Task: estimate the r2SCAN on r2SCAN+rVV10 geometries result for a surface Cu atom (bonded to 9 Cu, and to B of the adsorbate; 0.1 Å above the adsorbate-free surface's top heavy atom; one of 3 alike) beside reacted BBr3 (split into BBr2 (on Cu) and Br (on Cu)) on clean Cu(111) (adsorbed at a surface density of 1.14 × 10¹⁴ per cm²) (remark: other products may be lower).
Answer: ground-state q_Bader(Cu) 0.10 e, atoms-in-molecules (AIM) charge on Cu with the core vacancy present and its charge counted 0.60 e and max–min spread in initial-state Cu 2p3/2 chemical shifts among like atoms 0.40 eV